{"compound": "Si(111):Cl with one Cl per top Si", "system": "etch step (*Si)3SiCl + HF(g) → (*Si)2SiClF + *SiH (HF breaking the Si-Si back bond), 1.15 nm² supercell", "method": "transition-state theory on r2SCAN+rVV10", "remark": "this method missed its lab check on barriers; a higher saddle may lie on the way; other bonds change too", "log10 of the pseudo-first-order rate constant in s⁻¹ per free site, from the gas at 1 Torr and 25 °C": -31.0, "log10 of the pseudo-first-order rate constant in s⁻¹ per free site, from the gas at 1 Torr and 250 °C": -16.6, "log10 of the pseudo-first-order rate constant in s⁻¹ per free site, from the gas at 1 Torr and 600 °C": -8.8, "log10 of the rate constant (s⁻¹) from the adsorbed state at 25 °C": -25.2, "log10 of the rate constant (s⁻¹) from the adsorbed state at 250 °C": -9.9}
{"compound": "OH-terminated α-cristobalite SiO₂(101) with 4.9 OH nm⁻² as single silanols", "system": "reaction O-SiHCl2* + H → O-SiHCl* + HCl (ligand's removal by a hydrogen atom; following O-H* + SiHCl3 → O-SiHCl2* + HCl; the grafted Si is bonded to one O of the surface), cell area 1.63 nm²", "method": "transition-state theory on HSE06-D3(BJ)//r2SCAN+rVV10 with a CCSD(T) cluster correction", "remark": "not checked against measurements", "log_10 r for barrier crossing from the gas phase (r in s⁻¹ per unoccupied site, p = 1 Torr, T = 100 °C)": -7.7, "log_10 r for barrier crossing from the gas phase (r in s⁻¹ per unoccupied site, p = 1 Torr, T = 200 °C)": -4.9, "log_10 r for barrier crossing from the gas phase (r in s⁻¹ per unoccupied site, p = 1 Torr, T = 300 °C)": -3.1, "log_10 r for barrier crossing from the gas phase (r in s⁻¹ per unoccupied site, p = 1 Torr, T = 400 °C)": -1.8}